crystal & space group & method & remark & result \\
\hline
ZrNbFe4 (111) & #216 & r²SCAN+rVV10 & - & surface energy σ 2.79 J/m^2 \\
La3Co2C3 & #1 & r2SCAN & the magnetic order is undecided & highest magnetic moment on any atom 0.61 μB; magnetisation μ0M 0.06 T; Fermi-level spin polarization magnitude 11 %; lowest energy among non-FM spin configurations, referenced to FM 4 meV per magnetic atom \\